Bi2CoRhO6 in P21/c was studied in r2SCAN+U, where its zz component of the Bi electric-field-gradient tensor in its principal axis system equals -8.27 ×10²¹ V/m², its η_Q(Bi) equals 0.83, its Bi quadrupolar coupling magnitude equals 84.4 MHz, its frequency of the uppermost Bi NQR line equals 13.2 MHz, its zz component of the Co electric-field-gradient tensor in its principal axis system equals 10.0 ×10²¹ V/m² and its η_Q(Co) equals 0.20.